At the r2SCAN level, the recoil ejection of Si(OH)2 from the surface of initially bare α-quartz SiO2(0001), closed by siloxane bridges, then modified (added HF: 4.9 per nm²) (kick along the outward normal to the group Si(OH)2 as a whole, which has 2 Si-O bonds to the surface and whose Si lies 1.32 Å below the highest atom, 1.44 nm² cell at 0 K) shows an average Si-O bond length to the surface before the kick of 1.62 Å, a group-internal mean Si–O bond length, pre-kick of 1.62 Å, a group-internal mean O–H bond length, pre-kick of 0.97 Å, a net Bader charge on the group before the kick of 1.65 e, a pre-kick Bader charge of the kicked Si of 3.22 e and a mean partial charge from Bader analysis on the oxygen attached to it before momentum transfer of -1.62 e.